Relaxed structures from a DFT study of SiHCl3 adsorbed on Si-terminated tetragonal MoSi2(112) precovered with 1.8 C6H6 per nm²

They can include metastable forms and reference structures, such as a clean host or a free molecule. Learned potentials proposed many of the starting structures, and made any amorphous part.

A slab (C18Cl3H19Mo32Si81), relaxed in rev-vdW-DF2 with the first 64 atoms held:
153
Lattice="12.8556 0 0 -0.0108 12.8556 0 0 0 27.5" pbc="T T F"
Si 0.033 0.033 6
Si 6.461 0.033 6
Si 3.244 3.247 6
Si 9.672 3.247 6
Si 0.028 6.461 6
Si 6.456 6.461 6
Si 3.239 9.675 6
Si 9.667 9.675 6
Si 4.03 0.817 6.673
Si 10.458 0.817 6.673
Si 0.814 4.031 6.673
Si 7.242 4.031 6.673
Si 4.025 7.245 6.673
Si 10.453 7.245 6.673
Si 0.808 10.459 6.673
Si 7.236 10.459 6.673
Mo 1.63 1.631 7.321
Mo 8.058 1.631 7.321
Mo 4.841 4.845 7.321
Mo 11.269 4.845 7.321
Mo 1.624 8.059 7.321
Mo 8.052 8.059 7.321
Mo 4.836 11.273 7.321
Mo 11.263 11.273 7.321
Si 5.657 2.445 7.968
Si 12.085 2.445 7.968
Si 2.44 5.659 7.968
Si 8.868 5.659 7.968
Si 5.652 8.873 7.968
Si 12.079 8.873 7.968
Si 2.435 12.087 7.968
Si 8.863 12.087 7.968
Si 0.015 0.015 8.641
Si 6.443 0.015 8.641
Si 3.226 3.229 8.641
Si 9.654 3.229 8.641
Si 0.01 6.443 8.641
Si 6.438 6.443 8.641
Si 3.221 9.657 8.641
Si 9.649 9.657 8.641
Mo 4.042 0.829 9.289
Mo 10.47 0.829 9.289
Mo 0.826 4.043 9.289
Mo 7.253 4.043 9.289
Mo 4.037 7.257 9.289
Mo 10.465 7.257 9.289
Mo 0.82 10.471 9.289
Mo 7.248 10.471 9.289
Si 1.642 1.643 9.937
Si 8.069 1.643 9.937
Si 4.853 4.857 9.937
Si 11.281 4.857 9.937
Si 1.636 8.071 9.937
Si 8.064 8.071 9.937
Si 4.847 11.285 9.937
Si 11.275 11.285 9.937
Si 5.639 2.427 10.609
Si 12.066 2.427 10.609
Si 2.422 5.641 10.609
Si 8.85 5.641 10.609
Si 5.633 8.855 10.609
Si 12.061 8.855 10.609
Si 2.417 12.069 10.609
Si 8.845 12.069 10.609
Mo 0.017 0.026 11.234
Mo 6.446 0.019 11.23
Mo 6.448 6.445 11.234
Mo 3.224 3.228 11.257
Mo 9.659 3.234 11.274
Mo 0.01 6.443 11.255
Mo 3.213 9.649 11.264
Mo 9.648 9.654 11.257
Si 0.796 4.038 11.844
Si 10.46 7.226 11.844
Si 4.026 0.819 11.874
Si 10.446 0.818 11.873
Si 7.242 4.019 11.873
Si 4.013 7.25 11.872
Si 0.813 10.447 11.872
Si 7.238 10.455 11.874
Si 1.654 1.621 12.694
Si 8.042 8.083 12.693
Si 4.842 11.28 12.743
Si 8.073 1.647 12.753
Si 11.265 4.842 12.761
Si 4.854 4.869 12.754
Si 1.627 8.061 12.797
Si 11.287 11.286 12.753
Mo 5.629 2.409 13.13
Mo 2.418 5.62 13.15
Mo 5.621 8.843 13.135
Mo 2.405 12.056 13.135
Mo 8.827 12.059 13.13
Mo 12.053 2.396 13.168
Mo 8.819 5.627 13.168
Mo 12.041 8.85 13.15
Si 0.097 0.075 13.822
Si 6.518 0.09 13.812
Si 6.497 6.524 13.822
Si 3.324 3.214 13.877
Si 9.665 3.24 13.879
Si 0.033 6.466 13.856
Si 3.245 9.681 13.881
Si 9.634 9.755 13.877
Si 0.928 3.836 14.273
Si 10.255 7.361 14.273
Si 4.13 0.579 14.484
Si 10.551 0.552 14.491
Si 6.976 4.124 14.491
Si 4.104 7.07 14.475
Si 0.634 10.538 14.475
Si 6.998 10.558 14.483
H 11.22 4.803 15.837
C 10.975 0.143 16.434
C 4.573 0.233 16.44
C 6.568 4.547 16.434
C 4.533 6.686 16.421
C 0.25 10.966 16.42
C 6.652 11.001 16.439
C 6.008 0.54 16.64
C 4.189 5.257 16.65
C 5.975 6.954 16.642
C 11.677 10.62 16.65
C 0.517 12.409 16.642
C 6.958 12.436 16.64
C 12.397 0.487 16.657
C 5.119 4.279 16.651
C 6.91 5.969 16.658
C 5.217 10.7 16.689
C 10.698 11.549 16.651
C 4.263 11.653 16.689
H 12.656 1.539 16.803
H 6.304 1.585 16.76
H 4.806 3.245 16.815
H 3.136 5.009 16.806
H 7.962 6.229 16.803
H 6.297 7.989 16.777
H 11.43 9.567 16.805
H 9.665 11.235 16.815
H 1.551 12.732 16.776
H 8.003 12.732 16.759
H 4.931 9.661 16.866
H 3.225 11.366 16.866
H 10.291 0.795 17.002
H 3.908 0.912 17.001
H 7.22 3.863 17.001
H 3.877 7.372 16.984
H 0.937 10.312 16.984
H 7.332 10.336 17
Si 11.301 4.88 17.308
Cl 0.344 4.419 17.947
Cl 10.839 6.776 17.953
Cl 9.979 3.554 18.154

A slab (C18Cl3H19Mo32Si81), relaxed in rev-vdW-DF2 with the first 64 atoms held:
153
Lattice="12.8556 0 0 -0.0108 12.8556 0 0 0 27.5" pbc="T T F"
Si 0.033 0.033 6
Si 6.461 0.033 6
Si 3.244 3.247 6
Si 9.672 3.247 6
Si 0.028 6.461 6
Si 6.456 6.461 6
Si 3.239 9.675 6
Si 9.667 9.675 6
Si 4.03 0.817 6.673
Si 10.458 0.817 6.673
Si 0.814 4.031 6.673
Si 7.242 4.031 6.673
Si 4.025 7.245 6.673
Si 10.453 7.245 6.673
Si 0.808 10.459 6.673
Si 7.236 10.459 6.673
Mo 1.63 1.631 7.321
Mo 8.058 1.631 7.321
Mo 4.841 4.845 7.321
Mo 11.269 4.845 7.321
Mo 1.624 8.059 7.321
Mo 8.052 8.059 7.321
Mo 4.836 11.273 7.321
Mo 11.263 11.273 7.321
Si 5.657 2.445 7.968
Si 12.085 2.445 7.968
Si 2.44 5.659 7.968
Si 8.868 5.659 7.968
Si 5.652 8.873 7.968
Si 12.079 8.873 7.968
Si 2.435 12.087 7.968
Si 8.863 12.087 7.968
Si 0.015 0.015 8.641
Si 6.443 0.015 8.641
Si 3.226 3.229 8.641
Si 9.654 3.229 8.641
Si 0.01 6.443 8.641
Si 6.438 6.443 8.641
Si 3.221 9.657 8.641
Si 9.649 9.657 8.641
Mo 4.042 0.829 9.289
Mo 10.47 0.829 9.289
Mo 0.826 4.043 9.289
Mo 7.253 4.043 9.289
Mo 4.037 7.257 9.289
Mo 10.465 7.257 9.289
Mo 0.82 10.471 9.289
Mo 7.248 10.471 9.289
Si 1.642 1.643 9.937
Si 8.069 1.643 9.937
Si 4.853 4.857 9.937
Si 11.281 4.857 9.937
Si 1.636 8.071 9.937
Si 8.064 8.071 9.937
Si 4.847 11.285 9.937
Si 11.275 11.285 9.937
Si 5.639 2.427 10.609
Si 12.066 2.427 10.609
Si 2.422 5.641 10.609
Si 8.85 5.641 10.609
Si 5.633 8.855 10.609
Si 12.061 8.855 10.609
Si 2.417 12.069 10.609
Si 8.845 12.069 10.609
Mo 0.017 0.026 11.234
Mo 6.446 0.019 11.23
Mo 0.01 6.443 11.246
Mo 6.448 6.445 11.233
Mo 3.224 3.228 11.255
Mo 9.659 3.235 11.277
Mo 3.212 9.649 11.264
Mo 9.648 9.655 11.255
Si 0.796 4.037 11.85
Si 10.459 7.226 11.848
Si 4.025 0.819 11.873
Si 10.446 0.819 11.873
Si 7.242 4.02 11.873
Si 4.012 7.249 11.871
Si 0.812 10.446 11.873
Si 7.238 10.454 11.874
Si 1.654 1.625 12.7
Si 8.043 8.084 12.697
Si 4.842 11.28 12.743
Si 8.075 1.65 12.757
Si 11.265 4.842 12.767
Si 4.853 4.869 12.755
Si 1.628 8.063 12.798
Si 11.286 11.286 12.753
Mo 5.628 2.409 13.13
Mo 2.416 5.619 13.149
Mo 5.62 8.843 13.135
Mo 2.404 12.056 13.136
Mo 8.826 12.059 13.131
Mo 12.054 2.396 13.169
Mo 8.818 5.628 13.169
Mo 12.039 8.849 13.15
Si 0.096 0.075 13.82
Si 6.516 0.09 13.81
Si 0.031 6.467 13.832
Si 6.495 6.525 13.82
Si 3.318 3.213 13.874
Si 9.668 3.244 13.888
Si 3.243 9.681 13.883
Si 9.632 9.755 13.876
Si 0.919 3.849 14.29
Si 10.252 7.364 14.284
Si 4.127 0.582 14.482
Si 10.549 0.557 14.489
Si 6.973 4.126 14.488
Si 4.1 7.073 14.475
Si 0.626 10.54 14.478
Si 6.995 10.559 14.483
H 11.617 5.227 16.168
C 4.568 0.233 16.438
C 10.979 0.159 16.434
C 6.572 4.554 16.431
C 4.532 6.688 16.421
C 0.244 10.971 16.425
C 6.646 10.999 16.439
C 6.002 0.539 16.64
C 6.912 5.978 16.647
C 5.974 6.96 16.634
C 0.518 12.413 16.638
C 6.952 12.434 16.641
C 12.404 0.497 16.651
C 5.124 4.283 16.656
C 4.192 5.259 16.656
C 11.67 10.633 16.661
C 5.211 10.699 16.688
C 10.696 11.567 16.661
C 4.257 11.653 16.687
H 12.667 1.55 16.786
H 6.298 1.584 16.76
H 4.814 3.25 16.826
H 3.141 5.009 16.82
H 7.965 6.239 16.781
H 6.295 7.996 16.76
H 11.418 9.583 16.83
H 9.662 11.26 16.832
H 1.554 12.732 16.767
H 7.997 12.73 16.761
H 4.924 9.661 16.864
H 3.218 11.366 16.863
H 10.298 0.817 17.001
H 3.902 0.912 16.999
H 7.228 3.873 17.001
H 3.878 7.374 16.986
H 0.929 10.315 16.99
H 7.325 10.334 17
Cl 0.718 7.028 17.38
Si 12 5.712 17.51
Cl 10.419 6.691 18.377
Cl 12.561 4.129 18.684

A slab (C18Cl3H19Mo32Si81), relaxed in rev-vdW-DF2 with the first 64 atoms held:
153
Lattice="12.8556 0 0 -0.0108 12.8556 0 0 0 27.5" pbc="T T F"
Si 0.033 0.033 6
Si 6.461 0.033 6
Si 3.244 3.247 6
Si 9.672 3.247 6
Si 0.028 6.461 6
Si 6.456 6.461 6
Si 3.239 9.675 6
Si 9.667 9.675 6
Si 4.03 0.817 6.673
Si 10.458 0.817 6.673
Si 0.814 4.031 6.673
Si 7.242 4.031 6.673
Si 4.025 7.245 6.673
Si 10.453 7.245 6.673
Si 0.808 10.459 6.673
Si 7.236 10.459 6.673
Mo 1.63 1.631 7.321
Mo 8.058 1.631 7.321
Mo 4.841 4.845 7.321
Mo 11.269 4.845 7.321
Mo 1.624 8.059 7.321
Mo 8.052 8.059 7.321
Mo 4.836 11.273 7.321
Mo 11.263 11.273 7.321
Si 5.657 2.445 7.968
Si 12.085 2.445 7.968
Si 2.44 5.659 7.968
Si 8.868 5.659 7.968
Si 5.652 8.873 7.968
Si 12.079 8.873 7.968
Si 2.435 12.087 7.968
Si 8.863 12.087 7.968
Si 0.015 0.015 8.641
Si 6.443 0.015 8.641
Si 3.226 3.229 8.641
Si 9.654 3.229 8.641
Si 0.01 6.443 8.641
Si 6.438 6.443 8.641
Si 3.221 9.657 8.641
Si 9.649 9.657 8.641
Mo 4.042 0.829 9.289
Mo 10.47 0.829 9.289
Mo 0.826 4.043 9.289
Mo 7.253 4.043 9.289
Mo 4.037 7.257 9.289
Mo 10.465 7.257 9.289
Mo 0.82 10.471 9.289
Mo 7.248 10.471 9.289
Si 1.642 1.643 9.937
Si 8.069 1.643 9.937
Si 4.853 4.857 9.937
Si 11.281 4.857 9.937
Si 1.636 8.071 9.937
Si 8.064 8.071 9.937
Si 4.847 11.285 9.937
Si 11.275 11.285 9.937
Si 5.639 2.427 10.609
Si 12.066 2.427 10.609
Si 2.422 5.641 10.609
Si 8.85 5.641 10.609
Si 5.633 8.855 10.609
Si 12.061 8.855 10.609
Si 2.417 12.069 10.609
Si 8.845 12.069 10.609
Mo 0.017 0.025 11.232
Mo 6.447 0.018 11.23
Mo 6.447 6.445 11.233
Mo 3.224 3.228 11.256
Mo 9.659 3.234 11.275
Mo 0.01 6.443 11.252
Mo 3.213 9.649 11.264
Mo 9.648 9.654 11.257
Si 0.798 4.036 11.846
Si 10.456 7.23 11.848
Si 4.025 0.819 11.873
Si 10.447 0.817 11.872
Si 7.242 4.02 11.872
Si 4.012 7.25 11.872
Si 0.814 10.446 11.872
Si 7.238 10.454 11.874
Si 1.654 1.624 12.7
Si 8.046 8.082 12.702
Si 4.843 11.279 12.744
Si 8.074 1.647 12.751
Si 11.264 4.84 12.765
Si 4.853 4.867 12.755
Si 1.625 8.06 12.798
Si 11.285 11.285 12.755
Mo 5.629 2.409 13.13
Mo 5.621 8.843 13.135
Mo 2.405 12.056 13.134
Mo 8.828 12.059 13.132
Mo 12.054 2.397 13.165
Mo 2.416 5.62 13.152
Mo 8.818 5.628 13.167
Mo 12.041 8.849 13.152
Si 0.093 0.076 13.815
Si 6.518 0.089 13.809
Si 0.029 6.461 13.848
Si 6.497 6.521 13.817
Si 3.316 3.213 13.875
Si 9.663 3.239 13.884
Si 3.244 9.681 13.882
Si 9.634 9.744 13.877
Si 0.903 3.864 14.284
Si 10.29 7.329 14.287
Si 4.13 0.58 14.481
Si 10.543 0.574 14.488
Si 6.989 4.116 14.486
Si 4.11 7.064 14.476
Si 0.629 10.548 14.476
Si 7.006 10.554 14.482
C 4.571 0.228 16.438
C 10.985 0.183 16.433
C 6.584 4.545 16.43
C 4.545 6.682 16.424
C 0.254 10.995 16.42
C 6.652 10.996 16.439
C 6.006 0.535 16.642
C 12.411 0.521 16.643
C 6.926 5.969 16.645
C 5.989 6.952 16.635
C 0.527 12.438 16.629
C 6.957 12.431 16.642
C 5.137 4.276 16.656
C 4.206 5.253 16.658
C 5.217 10.694 16.686
C 11.681 10.659 16.654
C 4.262 11.647 16.685
C 10.705 11.591 16.658
H 1.564 12.759 16.749
H 6.301 1.579 16.76
H 12.676 1.575 16.77
H 4.826 3.242 16.819
H 3.153 5.001 16.816
H 7.979 6.229 16.77
H 6.311 7.989 16.758
H 11.428 9.608 16.808
H 9.671 11.279 16.821
H 8.001 12.728 16.761
H 4.931 9.655 16.857
H 3.223 11.359 16.856
H 10.306 0.841 17.002
H 3.905 0.905 17
H 7.242 3.864 16.997
H 3.893 7.369 16.991
H 0.938 10.342 16.989
H 7.332 10.33 17
Cl 11.334 4.527 17.162
Cl 0.569 7.123 17.455
Cl 10.189 7.472 18.231
Si 11.788 6.189 18.26
H 12.08 5.809 19.655

A slab (C18Cl3H19Mo32Si81), relaxed in rev-vdW-DF2 with the first 64 atoms held:
153
Lattice="12.8556 0 0 -0.0108 12.8556 0 0 0 27.5" pbc="T T F"
Si 0.033 0.033 6
Si 6.461 0.033 6
Si 3.244 3.247 6
Si 9.672 3.247 6
Si 0.028 6.461 6
Si 6.456 6.461 6
Si 3.239 9.675 6
Si 9.667 9.675 6
Si 4.03 0.817 6.673
Si 10.458 0.817 6.673
Si 0.814 4.031 6.673
Si 7.242 4.031 6.673
Si 4.025 7.245 6.673
Si 10.453 7.245 6.673
Si 0.808 10.459 6.673
Si 7.236 10.459 6.673
Mo 1.63 1.631 7.321
Mo 8.058 1.631 7.321
Mo 4.841 4.845 7.321
Mo 11.269 4.845 7.321
Mo 1.624 8.059 7.321
Mo 8.052 8.059 7.321
Mo 4.836 11.273 7.321
Mo 11.263 11.273 7.321
Si 5.657 2.445 7.968
Si 12.085 2.445 7.968
Si 2.44 5.659 7.968
Si 8.868 5.659 7.968
Si 5.652 8.873 7.968
Si 12.079 8.873 7.968
Si 2.435 12.087 7.968
Si 8.863 12.087 7.968
Si 0.015 0.015 8.641
Si 6.443 0.015 8.641
Si 3.226 3.229 8.641
Si 9.654 3.229 8.641
Si 0.01 6.443 8.641
Si 6.438 6.443 8.641
Si 3.221 9.657 8.641
Si 9.649 9.657 8.641
Mo 4.042 0.829 9.289
Mo 10.47 0.829 9.289
Mo 0.826 4.043 9.289
Mo 7.253 4.043 9.289
Mo 4.037 7.257 9.289
Mo 10.465 7.257 9.289
Mo 0.82 10.471 9.289
Mo 7.248 10.471 9.289
Si 1.642 1.643 9.937
Si 8.069 1.643 9.937
Si 4.853 4.857 9.937
Si 11.281 4.857 9.937
Si 1.636 8.071 9.937
Si 8.064 8.071 9.937
Si 4.847 11.285 9.937
Si 11.275 11.285 9.937
Si 5.639 2.427 10.609
Si 12.066 2.427 10.609
Si 2.422 5.641 10.609
Si 8.85 5.641 10.609
Si 5.633 8.855 10.609
Si 12.061 8.855 10.609
Si 2.417 12.069 10.609
Si 8.845 12.069 10.609
Mo 0.017 0.025 11.233
Mo 6.447 0.018 11.23
Mo 6.448 6.445 11.233
Mo 3.224 3.228 11.257
Mo 9.659 3.234 11.275
Mo 0.009 6.443 11.254
Mo 3.213 9.649 11.264
Mo 9.648 9.654 11.256
Si 0.796 4.037 11.843
Si 10.457 7.23 11.845
Si 4.027 0.819 11.874
Si 10.447 0.818 11.872
Si 7.242 4.02 11.872
Si 4.012 7.25 11.873
Si 0.814 10.446 11.873
Si 7.238 10.454 11.874
Si 1.655 1.621 12.695
Si 8.045 8.083 12.701
Si 4.843 11.279 12.744
Si 8.074 1.647 12.751
Si 11.264 4.84 12.766
Si 4.854 4.868 12.753
Si 1.626 8.061 12.8
Si 11.286 11.285 12.755
Mo 5.63 2.409 13.132
Mo 5.621 8.843 13.135
Mo 2.405 12.056 13.135
Mo 8.828 12.059 13.131
Mo 12.053 2.395 13.166
Mo 2.418 5.62 13.151
Mo 8.819 5.629 13.164
Mo 12.041 8.849 13.151
Si 0.094 0.074 13.816
Si 6.519 0.089 13.811
Si 6.498 6.521 13.817
Si 3.323 3.215 13.878
Si 9.666 3.24 13.886
Si 0.033 6.461 13.85
Si 3.245 9.68 13.882
Si 9.634 9.746 13.876
Si 0.922 3.837 14.273
Si 10.29 7.331 14.282
Si 4.132 0.576 14.483
Si 10.546 0.565 14.488
Si 6.999 4.115 14.488
Si 4.113 7.061 14.478
Si 0.629 10.544 14.478
Si 7.005 10.554 14.482
C 4.573 0.227 16.439
C 10.981 0.168 16.433
C 6.606 4.554 16.433
C 4.555 6.682 16.424
C 0.248 10.981 16.425
C 6.653 10.994 16.438
C 6.008 0.534 16.642
C 12.405 0.507 16.648
C 6.939 5.98 16.646
C 5.997 6.959 16.634
C 0.521 12.424 16.636
C 6.958 12.429 16.641
C 5.16 4.279 16.661
C 4.225 5.252 16.659
C 11.675 10.644 16.662
C 5.217 10.694 16.686
C 4.263 11.647 16.687
C 10.699 11.576 16.661
H 6.304 1.578 16.762
H 12.668 1.561 16.775
H 4.853 3.244 16.827
H 3.174 4.993 16.814
H 7.991 6.249 16.776
H 6.314 7.997 16.759
H 11.422 9.592 16.825
H 9.666 11.267 16.829
H 1.558 12.744 16.761
H 8.002 12.726 16.761
H 4.931 9.655 16.86
H 3.224 11.36 16.862
H 10.3 0.826 17.001
H 3.908 0.906 17.001
H 7.265 3.876 17.003
H 0.85 4.29 17.006
H 3.898 7.364 16.991
H 0.935 10.33 16.992
H 7.332 10.329 16.999
Cl 10.92 5.012 17.244
Cl 0.641 7.146 17.463
Si 0.02 5.222 17.806
Cl 0.217 4.794 19.794
